Calculated properties

| Formula | Space group | System | Functional | Remark | Result |
|---|---|---|---|---|---|
| HfSiO4 | I41/amd | Sb on Hf's site, charge +1, atom: O with 1 Si at 1.66 Å, 1 Sb at 2.05 Å and 1 Hf at 2.31 Å, 2.0 Å from the defect | HSE06 ΔSCF on r2SCAN geometries | such values missed their lab check | change in oxygen 1s binding energy from its perfect-crystal value 0.84 eV |
| amorphous In-Ga-Zn-O (In:Ga:Zn = 1:3:2) | - | Ga atom (bonded to 4 O at 1.82 to 1.89 Å) (the 2nd highest in coupling of 3 such), defect-free, quenched sample 1 | LAK on r2SCAN geometries | such values missed their lab check; a learned potential made the glass | C_Q(⁷¹Ga) 19.5 MHz |
| fluorine-terminated m-HfO₂(1̄11) with a F surface density of 18.3 nm⁻² | - | reaction Hf* + 4 F* + 3 SiBr4(g) → Hf vacancy + HfFBr3(g) + 3 SiFBr3(g) at a top Hf atom (originally bonded to already come out onto the surface, 6.3 Å from its site, and has 6 F), in a rebuilt form of the surface, 1.31 nm² cell | HSE06-D3(BJ)//r2SCAN+rVV10 | r2SCAN+rVV10 missed its lab check on which materials etch; the surface has many rebuilt forms, and lower ones may exist; the surface is metastable, as it has a lower form | overall energy of reaction per atom etched 1.75 eV |
| gas-phase dissociation Pd(allyl)(OH)⁻ → Pd(OH)⁻ + allyl | - | - | ωB97M-V//ωB97X-D3(BJ) | not checked against measurements | energy of dissociation at 0 K 2.36 eV |
| methylated amorphous SiO₂ as a model for SiOCH, with 2.8 Si–CH₃ nm⁻² and 1.4 OH nm⁻² | - | reaction O-H* + Si(nBu)(OH)3 → O-Si(nBu)(OH)2* + H2O (Si(nBu)(OH)3 = butyltrihydroxysilane), 1.45 nm² cell, gas at 10 Pa | transition-state theory on rev-vdW-DF2//r2SCAN+rVV10 | this method missed its lab check on sticking probabilities; one patch of a glass that a learned potential made; the slab may have a lower form; with estimated vibrations | Ea(from adsorbed state, 250 °C) in the Arrhenius rate law 1.30 eV; log10 of the forward rate constant from the adsorbed state (s⁻¹) at 250 °C 0.0; log10 of the backward rate constant (s⁻¹) at 250 °C 3.6; base-10 logarithm of the reactive sticking coefficient, 250 °C -10.7 |
| ZB InP | - | O in an interstitial position (Oᵢ), charge 0, atom: P with 1 O at 1.58 Å and 3 In at 2.53 to 2.55 Å, 1.6 Å from the defect | PBEsol ΔSCF on r2SCAN geometries | such values missed their lab check, which had only other elements; one k-point can split like atoms by about 0.3 eV | change in phosphorus 2p binding energy from its perfect-crystal value 0.95 eV |
| reaction Ti(CH3CH(CH3)O)* → Ti(CH3C(CH3)O)* + H* on Al-terminated Al3Ti(110) | - | - | r2SCAN+rVV10//rev-vdW-DF2 | this method puts whole depositions too far uphill; may include the slab's own magnetism | ΔE of reaction with adsorbates at infinite separation 0.60 eV |
| tetragonal P42/nmc phase of ZrO₂ with Al (12.5% of cation sites) and Ti (6.25% of cation sites), charge-balanced by vacancies on 3.12% of the O sublattice | - | stress-free, one quasi-random Zr26Al4Ti2O62 cell | r2SCAN+rVV10 | the tetragonal cell is distorted, and is tetragonal only on average | Al effective coordination number 4.4; mean Al bond length 1.823 Å; Zr effective coordination number 6.4; mean Zr bond length 2.137 Å; Ti effective coordination number 4.6; mean Ti bond length 1.909 Å |
| glassy InGaZnO₄ | - | reaction In-O + H2O → In-OH + H-O of one molecule with one In-O bond, mean over 3 typical bonds | rev-vdW-DF2 on r2SCAN+rVV10 geometries | barely checked against measurements; a learned potential made the glass; probably about 0.2 eV too low, to judge by coupled cluster on molecules; the search is unsure in glasses with a metal; at some sites the attacked bond doesn't fully break; a higher saddle may lie on the way; at some sites a higher saddle may lie on the way | barrier height ΔE‡ relative to the infinitely separated molecule and glass 1.38 eV |
| K3Hg11 | Immm | r2SCAN structure, axes a < b < c | r2SCAN with spin–orbit coupling | - | ballistic-limit conductance per cross-sectional area, current crossing the (001) plane 0.215 ×10¹⁵ S/m²; ballistic-limit conductance per cross-sectional area, current crossing the (100) plane 0.255 ×10¹⁵ S/m²; ballistic-limit conductance per cross-sectional area, current crossing the (010) plane 0.207 ×10¹⁵ S/m²; ballistic-limit conductance per cross-sectional area, current crossing the (110) plane 0.248 ×10¹⁵ S/m²; ballistic-limit conductance per cross-sectional area, current crossing the (101) plane 0.256 ×10¹⁵ S/m²; ballistic-limit conductance per cross-sectional area, current crossing the (011) plane 0.220 ×10¹⁵ S/m² |
| Zn-Ti co-doped wurtzite Al₀.₆₇Sc₀.₃₃N with 2.08% Zn and 2.08% Ti on the cation sites | - | stress-free, one quasi-random Al30Sc16TiZnN48 cell, single domain | DFT (r2SCAN) | not checked against measurements | stiffness matrix element C11 307 GPa; stiffness matrix element C12 148 GPa; stiffness matrix element C13 131 GPa; stiffness matrix element C33 204 GPa; stiffness matrix element C44 100 GPa |
| the gas-phase dissociative electron attachment e⁻ + SiHEt → SiH⁻ + C2H5 | - | - | r2SCAN-D4//ωB97X-D3(BJ) | not checked against measurements | thermodynamic threshold (T = 0 K) 1.27 eV |
| AlMe3 adsorbed on amorphous Al2O3 with 7.2 F per nm² | - | coverage 0.90 per nm², reacted: split into AlC2H6 (on F) and CH3 (on Al), 1 Al-C bond opened | RPBE-D3//r2SCAN+rVV10 | not checked against measurements; one small patch, and a learned potential made the glass; counts from the monomer, though the vapour can be largely dimers; the surface is metastable, as it has a lower form; other products may be lower | ΔE_ads, reactive, from the gas phase (exothermic < 0) -1.67 eV |
| amorphous In-Ga-Zn-O (In:Ga:Zn = 4:1:1) | - | O atom (bonded to 2 In and 1 Zn; 3.67 Å from the defect) at interstitial H (charge -1; as H on metal; nearest metals In at 1.9 Å, In at 2.0 Å, Ga at 2.8 Å, In at 3.0 Å and In at 3.1 Å) | DFT (r2SCAN) | such values missed their lab check; a learned potential made the glass; usually not the lowest form at this charge | ¹⁷O QCC (C_Q) 5.40 MHz; electric field gradient asymmetry parameter 0.66 |
| hydrogenated amorphous silicon carbon nitride (SiCN:H) with 21 at.% H (model composition Si₄₆N₃₂C₂₆H₂₈) | - | one HCl molecule, at one cell's bottleneck, in a ring of 11 Si, 5 C and 6 N atoms, centred 1.77 Å from the nearest atom of the undisturbed glass, closest contact H to H 1.42 Å | transition-state theory on r2SCAN+rVV10 | not checked against measurements; the glass is a bond-switching model; may hold only below about 10^2 Pa; for the intact gas, which may also react with the glass; uncertain by an order of magnitude or more; a real film may be far more permeable | common logarithm of that cell's permeation coefficient in mol/(m s Pa) for a dilute gas at 25 °C -30.0 |
| gaseous Ti(NMe2) | - | name: (dimethylamido)titanium | ωB97M-V//ωB97X-D3(BJ) | the doublet is spin-contaminated, so the true gap may differ much; a ground state's spin is unsure | ΔE_elec (doublet − quartet) 0.13 eV |
| β-phase Si₃N₄ (0001) surface with areal densities of 6.0 NH₂/nm² and 6.0 NH/nm² | - | band of the antisymmetric N-H stretch of weakly hydrogen-bonded NH2 bonded to Si (2 modes per cell) at the reacting site before the step N-H* + SiH3(NiPr2) → N-SiH3* + HNiPr2, 1.5 nm² cell | DFT (PBEsol) | not checked against measurements; rough, from few k-points | sum of the two in-plane components of the infrared intensity per cell 73 km/mol |
| removal of one chlorine atom from an isolated TiCl₃I molecule to leave TiCl₂I | - | - | r2SCAN-D4//ωB97X-D3(BJ) | not checked against measurements | bond cleavage energy at 0 K 4.16 eV |
| coherently strained Co on Ni(111) | - | - | rev-vdW-DF2 | the same calculation in r2SCAN+rVV10 missed its lab check on wetting; the program warned about an electronic state | formation energy per atom of monolayer 2 relative to the unstrained bulk metal -0.07 eV; formation energy per atom of monolayer 3 relative to the unstrained bulk metal 0.05 eV |
| HfO2 | P42/nmc | Ti on Hf's site | DFT (r2SCAN) | this charge state isn't settled | nearest-neighbour Ti–O distance, charge state +2 1.86 Å; displacement of Ti from the lattice site in charge state +2 0.37 Å; nearest-neighbour Ti–O distance, charge state -2 2.13 Å; displacement of Ti from the lattice site in charge state -2 0.22 Å; nearest-neighbour Ti–O distance, charge state -4 2.08 Å; displacement of Ti from the lattice site in charge state -4 0.62 Å |
| the reaction Ru(Cp)* + O* → Ru(cyclo[CCHCHCHCH])* + OH* on Ru(10-11) | - | - | RPBE//rev-vdW-DF2 | this method puts whole depositions too far uphill | ΔE of reaction with adsorbates at infinite separation 1.13 eV |
| gas-phase dissociative ionization e⁻ + Zr(MeCp)2Me(OMe) → Zr(MeCp)Me(OMe)⁺ + MeCp + 2 e⁻ | - | - | PBE0-D3(BJ)//ωB97X-D3(BJ) | not checked against measurements | thermodynamic threshold (T = 0 K) 9.50 eV |
| PtSi | Pnma, #62 | substitutional C on the Si site (C_Si) | DFT (PBEsol) | not checked against measurements; the crystal distorts easily, so it may depend on the cell | relative formation energy of C (most stable site = 0) under extreme Pt-rich conditions, at which a native defect forms at no energy cost 1.17 eV; relative formation energy of C (most stable site = 0) under extreme Si-rich conditions, at which a native defect forms at no energy cost 3.10 eV; formation energy above that of the most favorable C site, for chemical potentials at the middle of their allowed range 2.14 eV |
| gaseous Se(iPr)2 | - | - | PBE0-D3(BJ) | - | d(Se-C), centre to ligand 1.965 Å; IAO atomic charge at the Se center 0.07 e; atoms-in-molecules (AIM) charge of the central Se atom 0.10 e |
| cubic GaAs | - | substitutional O on the As site (O_As) | hybrid DFT (HSE06) | spin-orbit coupling matters here, and is left out; this method missed its lab check | transition level ε(1+/1−) measured from the VBM 0.96 eV; transition level ε(1+/1−) measured down from the CBM 0.39 eV |
| Cu2O(100) with 5.6 bridging OH per nm² (a model of copper's native oxide) | - | reaction [C6H6N]* + HfCl4 → Cl* + [C6H6N]HfCl3 at a full inhibitor layer of aniline (bound by aniline + OH* → C6H6N* + H2O; 4.2 per nm²), less one molecule per cell,, 1.43 nm² cell, gas at 10 Pa | transition-state theory on rev-vdW-DF2//r2SCAN+rVV10 | not checked against measurements; a surface atom is drawn up, over an unknown barrier; from a constrained structure, not a true saddle; the products lie above the transition state; with estimated vibrations | log10 of the net rate per site in s⁻¹ at 150 °C, ignoring competing reactions -1.0; log10 of the net rate per site in s⁻¹ at 250 °C, ignoring competing reactions -0.9; log10 of the net rate per site in s⁻¹ at 350 °C, ignoring competing reactions -0.7 |
| beryllium-doped wurtzite ZnO (25% of cation sites) | - | (0001) film at -2% biaxial strain, one quasi-random Zn36Be12O48 cell, single domain | DFT (LDA) | not checked against measurements; linear only in small strains | piezoelectric coefficient e33 0.84 C/m²; piezoelectric coefficient e31 -0.79 C/m²; piezoelectric coefficient e15 -0.56 C/m²; substrate-clamped piezoelectric coefficient (e31,f) -1.15 C/m² |
| RuAl | Pm3̄m, #221 | (5 4 1̄) free surface, unreconstructed, vicinal to (110) | r2SCAN+rVV10 on rescaled PBEsol geometries | not checked against measurements; run without spin, though a magnetic state lies lower | work function Φ 4.77 eV |
| OH-terminated amorphous TiO₂ (4.1 OH nm⁻²) | - | reaction O-H* + MoCl5 → O-MoCl4* + HCl at a full inhibitor layer of (dimethylamino)trimethylsilane (bound by SiMe3(NMe2) + H* → SiC3H9* + C2H7N; 3.4 per nm²), less one molecule per cell,, 1.46 nm² cell, gas at 10 Pa | transition-state theory on r2SCAN+rVV10 | not checked against measurements; one patch of a glass that a learned potential made; with estimated vibrations | log10 of the net rate per site in s⁻¹ at 250 °C, ignoring competing reactions -0.6; log10 of the net rate per site in s⁻¹ at 400 °C, ignoring competing reactions -0.9; log10 of the net rate per site in s⁻¹ at 550 °C, ignoring competing reactions -1.0 |
| amorphous In-Ga mixed oxide with a molar In-to-Ga ratio of 1:1 | - | Ga atom (neighbours O at 1.79, 1.85 and 1.87 Å; H at 1.65 Å; nearest metal Ga at 2.83 Å; 1.65 Å from the defect) at an O vacancy holding two H (charge +2; as one H on metal and a hydroxyl; the missing O was bonded to 1 In and 2 Ga; nearest metals In at 2.0 Å, Ga at 2.2 Å, Ga at 2.2 Å, Ga at 3.2 Å and In at 3.3 Å) | LAK on r2SCAN geometries | such values missed their lab check; a learned potential made the glass; the structure isn't a minimum in HSE06; the sign means little, as η is near 1 | C_Q(⁷¹Ga) -24.3 MHz; electric field gradient asymmetry parameter 0.98 |
| polar Pca2₁ phase of ZrO₂ with 3.12 cat.% Ba and compensating vacancies on 1.56% of O sites | - | (001) film at -3% biaxial strain, one quasi-random Zr31BaO63 cell, single domain, axis 1 the long one and 3 along the polarization as counted from fluorite | DFT (PBEsol) | not checked against measurements; functionals disagree widely | effective thin-film piezoelectric coefficient d33,f (substrate-clamped, along the surface normal) -1.78 pm/V |
| Lu₃Ni₂Ge₃ | Cmcm, #63 | r2SCAN structure, axes a < b < c | HSE06 + Boltzmann transport with a constant mean free path | the same calculation in r2SCAN missed its lab check; so anisotropic that a polycrystal's value can lie far from the mean | ordinary low-field Hall coefficient RH for B ∥ a at 295 K (negative for electrons) -4.49 ×10⁻¹⁰ m³/C; low-field Hall coefficient R0 for H ∥ b at T = 295 K 11.1 ×10⁻¹⁰ m³/C; RH (ordinary, B → 0, B ∥ c, T = 295 K, negative if electron-like) 9.51 ×10⁻¹⁰ m³/C; orientationally averaged weak-field ordinary Hall coefficient at 295 K 5.36 ×10⁻¹⁰ m³/C |